orthorhombic inverse perovskite Sr₃SiO, P atom occupying an O lattice site (P_O), 25% P / r²SCAN (remark: doubtful: the moment doesn't fit the electron count, so bands are partly filled on this k-mesh) / net spin moment of the cell 0.644 μB / largest spin moment on one atom 0.097 μB
Ba₂BiTaO₆ in #148, Pd atom occupying a Bi lattice site (Pd_Bi), 1 in 4 / DFT-LDA (remark: doubtful) / net spin moment of the cell 0.337 μB / largest spin moment on one atom 0.232 μB